Simulation summary

AgLa2Si (P21/m), neutral La on the Ag site, cell size N_atoms = 32
functional: DFT (r2SCAN)
average outward breathing displacement of the defect's nearest neighbours: -0.027 Å
greatest distance moved by any host atom: 0.202 Å

ScSe2 (001) (C2/m), film thickness 15.7 Å
functional: DFT (LDA)
ionisation energy: 5.3 eV